Computed values

TiNi3-type ThPd$_{3}$
functional: optB86b-vdW
electronic density of states near the Fermi level (within about 0.4 eV): 0.228 states/eV per atom

D019 ZrNi$_{3}$, neutral Zr vacancy (VZr), Ni-rich limit, 24-atom supercell
functional: MACE-MPA-0 (machine-learned potential)
ΔE$_{f}$: 2.6 eV

trigonal MoP [P3m1], P-site S (SP), 1 of 18 replaced
functional: PBE
energy of substitution: 0.6 eV

orthorhombic ScGe [Cmcm], (001) surface, film thickness 9.3 Å
functional: PBE
electronic density of states near the Fermi level (within about 0.2 eV): 0.493 states/eV per atom

antifluorite Li$_{2}$Se, neutral Se vacancy (VSe), Se-rich limit, 48-atom supercell
functional: PBE+D3(BJ)
remark: doubtful: it includes the strain energy of another functional's geometry
ΔE$_{f}$: 4.8 eV

trigonal GaSc$_{2}$N$_{3}$ [P3m1], neutral Ga vacancy (VGa) (site 1 of 2), 36-site supercell
functional: r²SCAN+rVV10
total magnetization of the cell: 3 μ_B
largest single-site spin moment (m$_{max}$): 0.636 μ_B

trigonal InGaAlSb$_{3}$ [P3m1], In-site Pb (PbIn), 1 in every 4, with +1% equibiaxial strain parallel to (0001) in the ordered crystal's frame
functional: PBE
lattice parameter a: 4.548 Å
lattice parameter c: 11.06 Å
mean dopant–neighbour distance over the 4 closest atoms: 2.956 Å
relative change in volume per atom: 0.867 %

In3Se2S [Cm], sheet, 1 layer
functional: HSE06@PBE
ionization energy: 6.6 eV

NaLiCrO4 [Cmcm]
functional: PET-OMAD-S (machine-learned potential)
B$_{0}$: 44 GPa

rhombohedral AgCoO$_{2}$ [R-3m], (11-20) surface, film thickness 4.3 Å
functional: r2SCAN
E$_{vac}$ − E$_{CBM}$: 4.7 eV

orthorhombic PtNiSi$_{2}$ [Pmc2$_{1}$], (010) surface, film thickness 5.8 Å
functional: AM05
remark: doubtful: it includes the strain energy of another functional's geometry
surface energy γ: 2.4 J m⁻²

rhombohedral InAl$_{2}$BSb$_{4}$ [R3m]
functional: LDA
electronic density of states near the Fermi level (within about 0.2 eV): 0.068 states/eV per atom

altaite (PbTe), (001) surface, film thickness 12.9 Å
functional: PW91
remark: doubtful: the k-points may have missed a band edge, or a crossing of bands
computed electronic band gap: 1.2 eV
measured: bulk PbTe (rock salt, Fm-3m): band gap = 0.31 eV (300 K)

cubic AlSb, neutral H in an interstitial position (H$_{\mathrm{i}}$), 32-site supercell
functional: PBE
largest host-atom relaxation distance: 0.664 Å

Sn$_{3}$S$_{2}$Se$_{4}$, Sn-site Bi (BiSn) (next to 3 S and 3 Se) in a sheet, 1 of 9 replaced
functional: PBE
energy of substitution: 1.0 eV

monoclinic BiInSb$_{2}$Te$_{6}$ [Cm], 2D slab, 2 layers thick
functional: LDA
computed electronic band gap: 0.2 eV

α-ThSi2-type SrSi$_{2}$, (110) surface, film thickness 6.2 Å
functional: PBEsol
surface energy γ: 0.8 J m⁻²

rhombohedral Zr$_{5}$C$_{2}$N$_{3}$ [R-3m]
functional: PBEsol
ΔH$_{f}$: -1.6 eV atom⁻¹

Ta2AsP [Imm2], (010) surface, 8.4 Å film
functional: LDA
computed electronic band gap: 0.0 eV

Ba2SeS3 [P1]
functional: PBE
B$_{0}$: 34 GPa

MnFeCoSi [F-43m], neutral Mn vacancy, 32-atom cell
functional: revPBE
electronic density of states near the Fermi level (within about 0.4 eV): 0.759 states/eV per atom
near-E$_{F}$ spin polarization: 29.39 %
total magnetization of the cell: 31.08 μ_B
largest single-site spin moment (m$_{max}$): 2.588 μ_B

In3AsSb2 [P-3m1], neutral In interstitial, 24-atom cell, from the pure elements
functional: r²SCAN+rVV10
remark: doubtful: it includes the strain energy of another functional's geometry
ΔE$_{f}$: 1.2 eV

cubic CdO [Fm-3m], (110) surface, film thickness 11.8 Å
functional: PBE+D3
remark: doubtful
electronic density of states near the Fermi level (within about 0.2 eV): 0.131 states/eV per atom

tetragonal LuBa$_{2}$Cu$_{3}$O$_{6}$ [P4/mmm], (101) surface, film thickness 7.2 Å
functional: r2SCAN
computed electronic band gap: 0.0 eV